Calculated properties

1. LuIn3 (Pm-3m), at the lattice parameters of NpIn3: r2SCAN bulk modulus 50 GPa
2. MgErCu2 (Fm-3m): r2SCAN (remark: not the ground state) stiffness matrix element C12 58.23 GPa, stiffness matrix element C44 29.51 GPa, maximum spin magnetic moment on a single atom 2.933 μB, polycrystalline Poisson's ratio ν (Hill average) 0.336, longitudinal sound velocity vl (polycrystalline) 3.859 km s⁻¹, aggregate shear-wave velocity VS 1.919 km s⁻¹
3. Ti2Ag (I4/mmm), -2.25% [001] uniaxial strain, lateral dimensions fixed: HSE06 computed bandgap energy 0.0 eV
4. CoAuCu3In (P3m1): r2SCAN formation energy 0.1 eV atom⁻¹
5. Co4Ni3Ga (I4/mmm), -0.5% biaxial strain parallel to (001): r2SCAN net magnetic moment μ 1.1 μB per atom
6. RuCo4Ga3 (P4/mmm): SOGGA11 formation energy -0.1 eV atom⁻¹
7. NiMn2S4 (C2/m): r2SCAN (remark: not the ground state; doubtful) net magnetic moment μ 0.5 μB per atom
8. MgHgGe2P4 (I-4), +2.4% [001] uniaxial strain, lateral dimensions fixed: HSE06 photon energy at which the absorption coefficient reaches 10 μm⁻¹ 2.572 eV, reflectivity R(λ = 589 nm) 31.49 %, RI at 589 nm 3.544, extinction coefficient at 589 nm 0.204, RI at 193 nm 1.901, extinction coefficient at 193 nm 2.491
9. Ga2F3 (C2/m), pressurized to 4 GPa: PBEsol cell volume per atom 13 A^3/atom
10. C2H2N2S (Pnma), pressurized to 8 GPa: r²SCAN+D3(BJ) lowest q = 0 optical phonon frequency ν_opt (minus sign if imaginary) 26.23 cm-1
11. 6H-SiC (P63mc): LDA computed bandgap energy 2.0 eV; vs observed: band gap = 2.86 eV (α (mainly 6H), 298 K)
12. Al5P2As2Sb (C2): MACE-MPA-0 (machine-learned potential) cell volume per atom 23 A^3/atom